DFT results

Within r²SCAN, Ni6RuZn (P-6m2) is found to have a net moment of 0.60 μB/atom.

MgCdGe2P4 (I-4) was studied in r²SCAN+rVV10, where its net moment equals 0.00 μB/atom.

Pd2PtGa (P4/mbm) was studied in r²SCAN, where its net moment equals 0.00 μB/atom.

ordered Sn0.5Ge0.5F4 (C2/m) was studied in r²SCAN+rVV10, where its net moment equals 0.00 μB/atom.

ordered Zn2Ga0.5Al0.5AsSe2 (C2) was studied in r²SCAN, where its net moment equals 0.00 μB/atom.

Sc6Os6InGa16 (Fm-3m) was studied in r²SCAN, where its net moment equals 0.00 μB/atom.

Within r²SCAN+rVV10, β-gallium sesquiselenide (Cc) is found to have a net moment of 0.00 μB/atom.

Within r²SCAN, KNbO2 (Cm) is found to have a net moment of 0.00 μB/atom.

NbSe2Br2 (C2/m) was studied in r²SCAN+D4, where its net moment equals 0.00 μB/atom.

Within r²SCAN+rVV10, Ba2Nd2Mg2H (I-4) (remark: 4f moments left out; the magnetic order is undecided) is found to have a net moment of 0.10 μB/atom.

La4Be61Si6 (P3) was studied in r²SCAN, where its net moment equals 0.00 μB/atom.

InAlF4 (C2/c) was studied in r²SCAN, where its net moment equals 0.00 μB/atom.